MnNi$_6$Zn in P-6m2, hexagonal | r2SCAN | formation energy -0.12 eV per atom
Rb$_3$Dy$_2$HoO$_6$ in C2/m, monoclinic | HSE06 (remark: 4f levels left out) | calculated least direct gap 5.18 eV
ScPdAg$_2$ in F-43m, cubic | r2SCAN | volume 17.5 Å³ per atom
CeB12H12 in P31c | r2SCAN | effective density of valence states at 300 K 1.2e+21 per cm³ | distance to the next valence band of its spin 0.00 eV
TiAl$_3$ (titanium trialuminide) in P6$_3$/mmc, hexagonal | r2SCAN | volume 15.6 Å³ per atom
Sr$_4$AgIn$_{12}$ in Im-3m, cubic | r2SCAN | mean Bader basin volume (Sr) 20.1 Å³ | mean Bader basin volume (Ag) 24.9 Å³ | mean Bader basin volume (In) 30.3 Å³
Ba4Ru2WO12 in R3m | r2SCAN | energy above hull 0.0 meV/atom | cohesive energy 5.69 eV/atom | density 7.12 g/cm³ | formation energy with spin-orbit coupling -2.387 eV/atom
Ba$_3$Ag$_2$Sb$_4$ in C2/m, monoclinic | r²SCAN+rVV10 | elastic constant (C44) 15.9 GPa | elastic constant (C55) 18.2 GPa | elastic constant (C66) 18.6 GPa | elastic constant (C15) 0.2 GPa | elastic constant (C25) -14.1 GPa | elastic constant (C35) -3.9 GPa
RbPO$_2$F$_2$ (rubidium difluorophosphate) in Pnma, orthorhombic | HSE06 | calculated band gap 7.30 eV
Mn3Pt4Zn in Pmmm | r2SCAN | magnetisation 0.48 T | spin polarisation at Fermi level -19 %
C$_8$H$_{12}$FeN$_2$O$_4$S in Pmc2$_1$, orthorhombic | r²SCAN+rVV10 | mean spins with what they induce (Fe) 4 μB
Yb2Co(SO4)2(TeO3)2 in P-1 | r²SCAN+U | field gradient Vzz (Co) 10.5 ×10²¹ V/m² | field gradient's asymmetry (Co) 0.44 | quadrupole coupling size (Co) 106 MHz | highest NQR line (Co) 22.3 MHz | field gradient Vzz (Te) -48.8 ×10²¹ V/m² | field gradient's asymmetry (Te) 0.16